First-principles data

## Mo<sub>3</sub>Al (Pm-3n, #223), H bound to the Al vacancy, H in 3-fold Mo coordination
RPBE on rescaled r2SCAN geometries results
remark: not checked against measurements
binding energy of interstitial H to the vacancy (positive if they attract, without zero-point energy): 0.88 eV
binding energy of interstitial H to the vacancy (positive if they attract, with zero-point energy from r2SCAN): 0.93 eV

## ScAl (Pm-3m, #221), H bound to the Sc vacancy, hydrogen with 2 Al and 3 Sc in its coordination shell
r2SCAN+rVV10 on rescaled r2SCAN geometries results
remark: not checked against measurements
binding energy of interstitial H to the vacancy (positive if they attract, without zero-point energy): 0.10 eV
binding energy of interstitial H to the vacancy (positive if they attract, with zero-point energy from r2SCAN): 0.08 eV